Compound  Case  Method  Remark  Core-level O 1s binding-energy shift (relative to its element's mean in the defect-free film) [eV]
amorphous InGaZnO4 of low density (5.53 g/cm³)  O atom (of a hydroxyl; neighbours Zn at 1.99 Å (which has 4 O), Zn at 2.05 Å (4 O), In at 2.50 Å (4 O); H at 0.974 Å; 0.97 Å from the defect) at interstitial H (charge -1; as a hydroxyl; nearest metals Zn at 2.5 Å, Zn at 2.5 Å, In at 2.6 Å, Ga at 2.7 Å and Ga at 2.9 Å)  LAK ΔSCF on r2SCAN geometries  a learned potential made the glass; metals trap two of the electrons, and in HSE06 such forms are almost never as stable as charge +1; without the cell's charged background, about 0.2 eV higher per unit of positive charge  0.47